MgO [Fm3̄m], F–vacancy complex (F_O–Va_Mg), charge -1
functional: r²SCAN
remark: such values missed their lab check, which had only other elements; the frozen core may make Mg's shifts 10 to 20% too large
initial-state Mg 2p core-level shift (CLS) in binding energy vs. pristine bulk, mean over 4 atoms 2.4 Å from the defect centre: -0.05 eV
Mg 2p E_B(defective) − E_B(pristine) in the initial-state picture for an atom 3.2 Å from the defect centre: -0.01 eV
Mg 2p E_B(defective) − E_B(pristine) in the initial-state picture for an atom 3.7 Å from the defect centre: -0.51 eV
initial-state Mg 2p core-level shift (CLS) in binding energy vs. pristine bulk, mean over 2 atoms 4.4 Å from the defect centre: -0.60 eV
Mg 2p E_B(defective) − E_B(pristine) in the initial-state picture for an atom 5.3 Å from the defect centre: -0.65 eV